First-principles data

Crystal; Space group; Theory; Result
ScIr2In; P4/mmm; r2SCAN meta-GGA; formation enthalpy -0.73 eV per atom
CuSc2B4O10; P21/c; r2SCAN+U; "energy above hull (E_hull) 10 meV per atom; volumetric mass density 4.16 g cm⁻³"
CsCuCrTe2Se; P21/m; r2SCAN+rVV10; formation enthalpy -0.68 eV per atom
CsRb2IrF6; Pmmn; r2SCAN meta-GGA; formation enthalpy -2.48 eV per atom
PuSe2I2; P-1; r2SCAN+rVV10; "energy above hull (E_hull) 14 meV per atom; cohesion energy 3.48 eV per atom; volumetric mass density 6.23 g cm⁻³; ΔHf (incl. SOC) -1.076 eV per atom"
ZnNiP2O7; P-1; r2SCAN+U; "principal EFG component Vzz at the Zn site -4.05 ×10²¹ V/m²; zinc electric field gradient (EFG) asymmetry parameter 0.67; unsigned quadrupole coupling constant (QCC) of Zn 12.0 MHz; highest nuclear quadrupole resonance frequency of zinc 3.34 MHz; principal EFG component Vzz at the Ni site 7.77 ×10²¹ V/m²; nickel electric field gradient (EFG) asymmetry parameter 0.06"
NaErGeO4; Pnma; r2SCAN meta-GGA; "average Na Bader charge 0.88 e; average Er Bader charge 2.25 e; average Ge Bader charge 2.41 e; average O Bader charge -1.39 e"
Sr2InIrO6; C2/m; r2SCAN meta-GGA; conduction-band effective mass 7.10 m0